At the DFT-r2SCAN level, GeSiO4 (P21/c) shows a reciprocal of the direction-averaged inverse hole effective mass of 1.282 mₑ.

At the r2SCAN+D3(BJ) level, HfSnSSe3 (P3m1) (-1% biaxial strain in the (0001) plane) shows a reciprocal of the direction-averaged inverse hole effective mass of 0.287 mₑ, an elastic strain energy of 2.453 meV per atom and an average in-plane normal stress (+ tensile, − compressive) of -1.555 GPa.

At the PBE+rVV10L level, PbSnO2 (Cmc21) shows a reciprocal of the direction-averaged inverse hole effective mass of 1.552 mₑ.

At the WC level, ZnGeCl6 (R-3) (on the lattice of ZnSnCl6) shows a reciprocal of the direction-averaged inverse hole effective mass of 2.230 mₑ.

According to GLLB-SC, ordered W₀.₂₅Mo₀.₇₅Te₂ (Pmm2, orthorhombic) (remark: doubtful) has a reciprocal of the direction-averaged inverse hole effective mass of 0.629 mₑ.

At the DFT-PBE level, ordered PbS₀.₂Te₀.₈ (I4/mmm, tetragonal) (-1.5% equibiaxial strain in (001)) shows a reciprocal of the direction-averaged inverse hole effective mass of 0.133 mₑ, an elastic strain energy of 5.587 meV per atom and an average in-plane normal stress (+ tensile, − compressive) of -1.812 GPa.

According to DFT-r2SCAN, CaGa2PbO6 (R-3) (at 3 GPa) (remark: doubtful) has a reciprocal of the direction-averaged inverse hole effective mass of 2.184 mₑ.

At the DFT-PBE level, ScIn₂GaO₆ (R3, rhombohedral) (-1% equibiaxial strain in (0001)) (remark: doubtful) shows a reciprocal of the direction-averaged inverse hole effective mass of 2.845 mₑ.

At the DFT-PBEsol level, Li₂TaNbO₆ (R-3, rhombohedral) shows a reciprocal of the direction-averaged inverse hole effective mass of 1.681 mₑ.

According to DFT (LDA), Cd₂HgF₆ (P-3m1, trigonal) (+3% equibiaxial strain in (0001)) (remark: doubtful) has a reciprocal of the direction-averaged inverse hole effective mass of 8.486 mₑ.

According to DFT-PBE, Ta₂NbVO₁₀ (Pm, monoclinic) (-2.4% biaxial strain parallel to (001), zero out-of-plane strain) has a reciprocal of the direction-averaged inverse hole effective mass of 2.564 mₑ, an elastic strain energy of 19.37 meV per atom and an average in-plane normal stress (+ tensile, − compressive) of -9.768 GPa.

At the DFT (LDA) level, Zn₂InAl₃O₈ (Cm, monoclinic) (remark: doubtful) shows a reciprocal of the direction-averaged inverse hole effective mass of 1.215 mₑ.

According to DFT-PBEsol, α-rhombohedral B ([1-100], [0001] shear strain component = +1.2%) has a reciprocal of the direction-averaged inverse hole effective mass of 0.279 mₑ, an elastic strain energy of 0.664 meV per atom and a σ_shear of 2.477 GPa. In experiments on unstrained B (β-rhombohedral, R-3m), the hole mass is 1.8 m_e.

According to DFT-r2SCAN, CdSiO₃ (Imm2, orthorhombic) has a reciprocal of the direction-averaged inverse hole effective mass of 0.873 mₑ.

At the GFN1-xTB (tight binding) level, h-BN (P6₃/mmc, hexagonal) (-4.5% biaxial strain parallel to (0001), zero out-of-plane strain) (remark: doubtful) shows a reciprocal of the direction-averaged inverse hole effective mass of 1.141 mₑ.

At the DFT-PBE level, Na₃NbO₈ (I-42m, tetragonal) (remark: doubtful) shows a reciprocal of the direction-averaged inverse hole effective mass of 5.684 mₑ.

At the DFT (LDA) level, orthorhombic CaF₂ shows a reciprocal of the direction-averaged inverse hole effective mass of 2.132 mₑ.

According to PBE+D4, NaLiC2 (Imm2) (+2% biaxial strain in the (010) plane) has a reciprocal of the direction-averaged inverse hole effective mass of 1.713 mₑ, an elastic strain energy of 1.824 meV per atom and an average in-plane normal stress (+ tensile, − compressive) of 0.875 GPa.

According to DFT-PBE, SnSi₅C₆ (Cm, monoclinic) (uniaxial [001] strain of +1.5%) has a reciprocal of the direction-averaged inverse hole effective mass of 0.683 mₑ, an elastic strain energy of 3.430 meV per atom and a stress along the uniaxial loading direction (positive for tension) of 6.606 GPa.

According to DFT-PBE, MgZn2O3 (R3) has a reciprocal of the direction-averaged inverse hole effective mass of 0.732 mₑ.

At the DFT (LDA) level, ordered AlP₀.₇₅As₀.₂₅ (Pm, monoclinic) shows a reciprocal of the direction-averaged inverse hole effective mass of 0.376 mₑ.

According to DFT-PBE, CaIn2Se4 (I-42m) has a reciprocal of the direction-averaged inverse hole effective mass of 1.487 mₑ.

According to DFT-PBE, LaZnPO (P4/nmm, tetragonal) (-1% equibiaxial strain in (100)) has a reciprocal of the direction-averaged inverse hole effective mass of 0.410 mₑ, an elastic strain energy of 1.947 meV per atom and an average in-plane normal stress (+ tensile, − compressive) of -1.623 GPa.

At the DFT-PBEsol level, 27R-SiC (R3m, rhombohedral) (+2% equibiaxial strain in (0001)) shows a reciprocal of the direction-averaged inverse hole effective mass of 0.519 mₑ, an elastic strain energy of 14.66 meV per atom and an average in-plane normal stress (+ tensile, − compressive) of 10.99 GPa. Experimentally, unstrained SiC (α, hexagonal, P63mc) has a hole mass of 1 m_e.

At the DFT-PBE level, ordered Sc₀.₅In₀.₅N (R-3m, rhombohedral) shows a reciprocal of the direction-averaged inverse hole effective mass of 0.427 mₑ.

According to r2SCAN+D3(BJ), SnMoS₄ (P-6m2, hexagonal) (remark: doubtful: the gap is so narrow that the bands may be inverted) has a reciprocal of the direction-averaged inverse hole effective mass of 0.941 mₑ.

According to DFT-PBEsol, ordered Mg₀.₂₅Zn₀.₇₅O (P3m1, trigonal) (-1.2% equibiaxial strain in (0001)) has a reciprocal of the direction-averaged inverse hole effective mass of 0.628 mₑ, an elastic strain energy of 2.420 meV per atom and an average in-plane normal stress (+ tensile, − compressive) of -2.594 GPa.

According to DFT-PBE, La₃Ti₂N₃O₄ (I-4m2, tetragonal) has a reciprocal of the direction-averaged inverse hole effective mass of 0.610 mₑ.

At the DFT-PBE level, Cs₃BiSbI₉ (P3m1, trigonal) shows a reciprocal of the direction-averaged inverse hole effective mass of 1.285 mₑ.

At the DFT-PBE level, beta-Si₃N₄ shows a reciprocal of the direction-averaged inverse hole effective mass of 1.006 mₑ.

According to DFT (LDA), In₂GaAlO₆ (P-6m2, hexagonal) (at p = 4 GPa) (remark: doubtful) has a reciprocal of the direction-averaged inverse hole effective mass of 1.811 mₑ.

At the LAK level, Ba₂TiSnO₆ (P4/mmm, tetragonal) (remark: doubtful) shows a reciprocal of the direction-averaged inverse hole effective mass of 1.335 mₑ.